Calculations on NbBr2Cl3 (space group P63/mmc) with DFT-HSE06 yield a theoretical minimum direct band gap of 3.14 eV.